Simulation summary

At the HSE03 level, SnGaPd (No. 216) (in the PdAlSn lattice) shows a calculated band gap of 0.0 eV.
At the HSE06+D3(BJ) level, In2TeS (P1) shows a volume of 27 Å³ per atom.
At the HISS level, Na2MgSnSe4 (I-4) (at 1.5 GPa) shows a calculated smallest direct gap of 3.017 eV.
At the r2SCAN level, ZrSrO3 (No. 161) (remark: doubtful) shows a lowest optical phonon at the zone centre (negative if imaginary) of -39.99 cm⁻¹, a mean electronic relative permittivity of 4.239, a long-wavelength refractive index (mean over directions) of 2.059 and a birefringence (extraordinary less ordinary index) of -0.029.
According to rVV10, Sn3TiS8 (No. 10) has a mean distance from S to its 3 nearest neighbours of 2.583 Å.
At the optPBE-vdW level, NbAlPb2O6 (No. 87) (remark: without LO-TO splitting) shows a highest zone-center phonon frequency of 777 cm⁻¹.
According to PBEsol, TiGa2 (Cmmm) (remark: doubtful: the cells may differ in a second way, such as a distortion that only some of them made, so their differences needn't come from the stated change) has a density of states within about 0.4 eV of the Fermi level of 0.708 states/eV per atom and a highest zone-centre vibration of the computed cell of 281.9 cm⁻¹.
According to PBEsol, Ti2HfO6 (No. 162) (remark: without LO-TO splitting) has a highest zone-center phonon frequency of 758 cm⁻¹.
At the PET-OMAD-S (machine-learned potential) level, CdK2Br4 (No. 12) shows a shear modulus (Hill average) of 8.18 GPa, a Young's modulus (Hill average) of 20.89 GPa, a Poisson's ratio (Hill average) of 0.277, a longitudinal speed of sound in a polycrystal of 2.595 km/s, a transverse speed of sound in a polycrystal of 1.442 km/s and an elastic Debye temperature of 152.6 K.
At the SevenNet-0 (machine-learned potential) level, In2ZnLaCd (No. 107) shows a formation energy of -0.4 eV per atom.
At the LDA level, PtNa2P2 (No. 63) (remark: without LO-TO splitting) shows a highest zone-center phonon frequency of 470 cm⁻¹.
According to PET-OMat-S+D3(BJ) (machine-learned potential), NbCa2N3 (No. 15) has a volume of 15 Å³ per atom.